First-principles data

Q: What does r²SCAN-D4/SMD//B3LYP-D4 with 12 explicit outer waters give for the reaction [TiOF3(OH)]²⁻ + HF ⇌ [TiOF4]²⁻ + H2O in aqueous solution (remark: not checked against measurements, and ωB97M-V/SMD's mean absolute error on binding constants is 1.8 log units)?
A: The decadic logarithm of Keq at 25 °C is 4.4.